Computed values

PBEsol predicts that diffusion of the Si self-interstitial along the Σ11 (113)[1-10] symmetric tilt grain boundary in fluorite CoSi2 (remark: not checked against measurements; may depend on the cell's width) has a migration energy barrier in the [1$\bar{1}$0] direction of 1.11 eV and a migration energy barrier in the [33$\bar{2}$] direction of 1.11 eV.